DFT results

compound & symmetry & case & method & remark & result \\
\hline
RbAuH2I4 & I222 & - & vdW-DF3-opt2 & - & calculated lowest direct band-gap energy E$_{dir}$ 2.252 eV \\
Nb$_2$W$_2$C$_3$ & Imm2, No. 44 & - & DFT (r2SCAN) & - & E$_{form}$ -0.29 eV/atom \\
Ga2BP3 & P3m1 & -2.25% biaxial strain in the (0001) plane, other dimensions held & DFT (r2SCAN) & - & calculated VBM–CBM gap 0.89 eV \\
Sb$_2$Te$_5$ & C2/m, No. 12 & - & DFT (LDA) & - & E$_{form}$ 0.05 eV/atom \\
SiO2 & I-42d & +3% uniaxial strain along [110], other dimensions held & BKS (force field) & doubtful & strain energy E$_s$ 9.848 meV/atom; longitudinal stress in uniaxial tension (+) or compression (−) 6.155 GPa \\
AgAuBr$_2$Cl$_2$ & P-1, No. 2 & (001)-plane biaxial strain: -4.5% & DFT (LDA) & - & calculated VBM–CBM gap 0.27 eV \\
BiGaO$_3$ & Cm, No. 8 & external pressure of 3 GPa & DFT (PBEsol) & - & lowest optical-branch frequency at the BZ center (negative for an imaginary mode) 63.47 cm^-1; orientationally averaged electronic relative permittivity ε$_r$,∞ 5.851; static refractive index n(0) averaged over directions 2.419 \\
La$_2$CuSi$_3$ & P-6m2, No. 187 & same cell size and shape as La$_2$AgSi$_3$ & hybrid DFT (HSE06) & - & calculated VBM–CBM gap 0.00 eV \\
trirutile MgTa$_2$O$_6$ & - & +1.6% [110] uniaxial strain, lateral dimensions fixed & MACE-MPA-0+D3(BJ) (machine-learned potential) & without LO-TO splitting & highest Γ-point phonon frequency 869 cm^-1 \\
As$_4$Se$_5$ & P2$_1$/m, No. 11 & - & MACE-MPA-0+D3(BJ) (machine-learned potential) & - & lowest optical-branch frequency at the BZ center (negative for an imaginary mode) 19.29 cm^-1 \\
ordered In$_{0.25}$Ga$_{0.75}$Te$_{0.75}$S$_{0.25}$ & P3m1, No. 156 & +2% biaxial strain parallel to (0001), zero out-of-plane strain & rVV10 & - & strain energy E$_s$ 6.157 meV/atom; half-trace of the in-plane stress tensor (compression negative) 1.543 GPa \\
La3Au3Bi2SbH3 & R3 & - & DFT (LDA) & doubtful: the gap is so narrow that the bands may be inverted & CBM effective mass 0.93 m₀ \\